Calculated properties

When an ordered monolayer of the alcohol C12H26O (R-OH → RO* + ½ H2, R = dodecyl) on bare Al(111) (4.84 molecules per nm², 1 per cell) is calculated with rev-vdW-DF2 (remark: this kind of calculation missed its lab check), the monolayer thickness (from the uncoated surface's top atom to the molecules', not counting H) is 14.0 Å.
When an ordered monolayer of the sulfonic acid C10H5F17O3S (R-SO3H → RSO3* + ½ H2, R = 1H,1H,2H,2H-perfluorodecyl) on clean TiN(100) (3.74 molecules/nm², 2 per cell) is calculated with rev-vdW-DF2 (remark: this kind of calculation missed its lab check), the monolayer thickness (from the uncoated surface's top atom to the molecules', not counting H) is 15.9 Å.
We ran rev-vdW-DF2 on an ordered monolayer of the carboxylic acid C12H24O3 (R-COOH → RCOO* + H*, R = 11-hydroxyundecyl, H* on a surface anion) on bare anatase TiO2(101) (3.45 molecules per nm², 2 per cell) (remark: this kind of calculation missed its lab check) and found that its monolayer thickness (from the uncoated surface's top atom to the molecules', not counting H) is 11.2 Å.
When an ordered monolayer of the aminosilane C10H16F9NSi (O-H* + R-SiMe2(NMe2) → O-SiMe2R* + HNMe2, R = 1H,1H,2H,2H-perfluorohexyl) on hydroxylated (0001) surface of α-quartz SiO2 (geminal silanols, 9.7 OH/nm²) (1.95 molecules/nm², 2 per cell) is calculated with rev-vdW-DF2 (remark: this kind of calculation missed its lab check), the monolayer thickness (from the uncoated surface's top atom to the molecules', not counting H) is 7.8 Å.
We ran rev-vdW-DF2 on an ordered monolayer of the carboxylic acid C12H25NO2 (R-COOH → RCOO* + ½ H2, R = 11-aminoundecyl) on bare Ni(111) substrate (3.85 molecules/nm², 1 per cell) (remark: this kind of calculation missed its lab check) and found that its monolayer thickness (from the uncoated surface's top atom to the molecules', not counting H) is 12.8 Å.
When an ordered monolayer of the alkene C13H24 (Si-H* + R-CH=CH2 → Si-CH2CH2R*, R = undec-10-enyl) on hydrogen-terminated silicon (111) surface with a single hydrogen atom on every outermost silicon atom (3.13 molecules/nm², 2 per cell) is calculated with rev-vdW-DF2 (remark: this kind of calculation missed its lab check), the monolayer thickness (from the uncoated surface's top atom to the molecules', not counting H) is 10.6 Å.
We ran rev-vdW-DF2 on an ordered monolayer of the sulfonic acid C4H10O3S (R-SO3H → RSO3* + ½ H2, R = butyl) on bare Ir(111) substrate (5.24 molecules/nm², 1 per cell) (remark: this kind of calculation missed its lab check) and found that its monolayer thickness (from the uncoated surface's top atom to the molecules', not counting H) is 7.3 Å.
When an ordered monolayer of the phosphonic acid C10H6F17O3P (R-PO(OH)2 → RPO3H* + ½ H2, R = 1H,1H,2H,2H-perfluorodecyl) on clean RuAl(110) (2.66 molecules/nm², 1 per cell) is calculated with rev-vdW-DF2 (remark: this kind of calculation missed its lab check; r2SCAN+rVV10's magnetism here may be an artefact), the monolayer thickness (from the uncoated surface's top atom to the molecules', not counting H) is 12.5 Å.
When an ordered monolayer of the thiol C6H6S (R-SH → RS* + H*, R = phenyl, H* on a surface anion) on bare rutile GeO2(110) (4.2 molecules per nm², 3 per cell) is calculated with rev-vdW-DF2 (remark: this kind of calculation missed its lab check; sensitive to the slab's thickness; not every molecule is bonded to the surface; protons moved, so the layer isn't quite the equation's product), the monolayer thickness (from the uncoated surface's top atom to the molecules', not counting H) is 5.0 Å.
We ran rev-vdW-DF2 on an ordered monolayer of the phosphonic acid C12H11O3P (R-PO(OH)2 → RPO3H* + ½ H2, R = biphenyl-4-yl) on bare Co(0001) (4.76 molecules per nm², 2 per cell) (remark: this kind of calculation missed its lab check) and found that its monolayer thickness (from the uncoated surface's top atom to the molecules', not counting H) is 11.5 Å.
When an ordered monolayer of the carboxylic acid C7H6O2 (R-COOH → RCOO* + H*, R = phenyl, H* on a surface anion) on clean hexagonal La2O3(0001) (2.99 molecules/nm², 2 per cell) is calculated with rev-vdW-DF2 (remark: this kind of calculation missed its lab check; includes a rearrangement of the surface), the monolayer thickness (from the uncoated surface's top atom to the molecules', not counting H) is 5.0 Å.
We ran rev-vdW-DF2 on an ordered monolayer of the phosphonic acid C6H2F5O3P (R-PO(OH)2 → RPO3H* + H*, R = pentafluorophenyl, H* on a surface anion) on bare monoclinic HfO2(001) (2.53 molecules per nm², 2 per cell) (remark: this kind of calculation missed its lab check; protons moved, so the layer isn't quite the equation's product; includes a rearrangement of the surface) and found that its monolayer thickness (from the uncoated surface's top atom to the molecules', not counting H) is 6.4 Å.
When an ordered monolayer of the amine C10H6F17N (R-NH2 → RNH2*, R = 1H,1H,2H,2H-perfluorodecyl) on bare Ta(110) substrate (3.72 molecules/nm², 2 per cell) is calculated with rev-vdW-DF2 (remark: this kind of calculation missed its lab check), the monolayer thickness (from the uncoated surface's top atom to the molecules', not counting H) is 14.9 Å.
When an ordered monolayer of the thiol C12H23F3S (R-SH → RS* + H*, R = 12,12,12-trifluorododecyl, H* on a surface anion) on clean GaN(10-10) (4.06 molecules/nm², 2 per cell) is calculated with rev-vdW-DF2 (remark: this kind of calculation missed its lab check), the monolayer thickness (from the uncoated surface's top atom to the molecules', not counting H) is 13.8 Å.
We ran rev-vdW-DF2 on an ordered monolayer of the thiol C11H24OS (R-SH → RS* + ½ H2, R = 11-hydroxyundecyl) on bare Pt(111) substrate (3.75 molecules/nm², 1 per cell) (remark: this kind of calculation missed its lab check) and found that its monolayer thickness (from the uncoated surface's top atom to the molecules', not counting H) is 12.1 Å.
We ran rev-vdW-DF2 on an ordered monolayer of the silanetriol C6H3F5O3Si (O-H* + R-Si(OH)3 → O-Si(OH)2R* + H2O, R = pentafluorophenyl) on β-Si3N4(0001) terminated with 6.0 OH nm⁻² and 6.0 NH nm⁻² (4 molecules/nm², 2 per cell) (remark: this kind of calculation missed its lab check; the silanes aren't cross-linked) and found that its monolayer thickness (from the uncoated surface's top atom to the molecules', not counting H) is 6.9 Å.
When an ordered monolayer of the phosphonic acid C6H7O3P (R-PO(OH)2 → RPO3H* + ½ H2, R = phenyl) on clean ZrN(100) (3.82 molecules/nm², 2 per cell) is calculated with rev-vdW-DF2 (remark: this kind of calculation missed its lab check), the monolayer thickness (from the uncoated surface's top atom to the molecules', not counting H) is 6.8 Å.
We ran rev-vdW-DF2 on an ordered monolayer of the carboxylic acid C9H18O2 (R-COOH → RCOO* + ½ H2, R = octyl) on bare CoSi2(111), ending in a Si-Co-Si trilayer (4.1 molecules/nm², 2 per cell) (remark: this kind of calculation missed its lab check) and found that its monolayer thickness (from the uncoated surface's top atom to the molecules', not counting H) is 10.1 Å.
We ran rev-vdW-DF2 on an ordered monolayer of the phosphonic acid C10H6F17O3P (R-PO(OH)2 → RPO3H* + ½ H2, R = 1H,1H,2H,2H-perfluorodecyl) on bare Re(0001) substrate (3.05 molecules/nm², 1 per cell) (remark: this kind of calculation missed its lab check) and found that its monolayer thickness (from the uncoated surface's top atom to the molecules', not counting H) is 13.6 Å.
When an ordered monolayer of the thiol C18H38S (R-SH → RS* + ½ H2, R = octadecyl) on adsorbate-free θ-phase TaN(0001) with Ta as the top layer (4.48 molecules/nm², 1 per cell) is calculated with rev-vdW-DF2 (remark: this kind of calculation missed its lab check), the monolayer thickness (from the uncoated surface's top atom to the molecules', not counting H) is 19.5 Å.
When an ordered monolayer of the carboxylic acid C7H6O2 (R-COOH → RCOO* + ½ H2, R = phenyl) on bare Au(111) substrate (3.43 molecules/nm², 1 per cell) is calculated with rev-vdW-DF2 (remark: this kind of calculation missed its lab check; without the herringbone reconstruction), the monolayer thickness (from the uncoated surface's top atom to the molecules', not counting H) is 7.0 Å.
When an ordered monolayer of the phosphonic acid C7H9O3P (R-PO(OH)2 → RPO3H* + ½ H2, R = benzyl) on bare Ag(111) substrate (4.63 molecules/nm², 2 per cell) is calculated with rev-vdW-DF2 (remark: this kind of calculation missed its lab check), the monolayer thickness (from the uncoated surface's top atom to the molecules', not counting H) is 8.2 Å.
We ran rev-vdW-DF2 on an ordered monolayer of the sulfonic acid C6H6O3S (R-SO3H → RSO3* + ½ H2, R = phenyl) on bare Rh(111) substrate (4.02 molecules/nm², 2 per cell) (remark: this kind of calculation missed its lab check) and found that its monolayer thickness (from the uncoated surface's top atom to the molecules', not counting H) is 7.2 Å.
We ran rev-vdW-DF2 on an ordered monolayer of the carboxylic acid C13H10O2 (R-COOH → RCOO* + H*, R = biphenyl-4-yl, H* on a surface anion) on bare wurtzite ZnO(10-10) (2.98 molecules per nm², 1 per cell) (remark: this kind of calculation missed its lab check) and found that its monolayer thickness (from the uncoated surface's top atom to the molecules', not counting H) is 7.7 Å.
We ran rev-vdW-DF2 on an ordered monolayer of the sulfonic acid C10H5F17O3S (R-SO3H → RSO3* + H*, R = 1H,1H,2H,2H-perfluorodecyl, H* on a surface anion) on pristine α-Al2O3(1-102) (2.05 molecules/nm², 1 per cell) (remark: this kind of calculation missed its lab check) and found that its monolayer thickness (from the uncoated surface's top atom to the molecules', not counting H) is 10.3 Å.
We ran rev-vdW-DF2 on an ordered monolayer of the phosphonic acid C18H39O3P (R-PO(OH)2 → RPO3H* + ½ H2, R = octadecyl) on bare Nb(110) substrate (5.21 molecules/nm², 2 per cell) (remark: this kind of calculation missed its lab check) and found that its monolayer thickness (from the uncoated surface's top atom to the molecules', not counting H) is 24.0 Å.
When an ordered monolayer of the carboxylic acid C7H6O2 (R-COOH → RCOO* + H*, R = phenyl, H* on a surface anion) on bare AlN(10-10) (4.32 molecules per nm², 2 per cell) is calculated with rev-vdW-DF2 (remark: this kind of calculation missed its lab check), the monolayer thickness (from the uncoated surface's top atom to the molecules', not counting H) is 6.4 Å.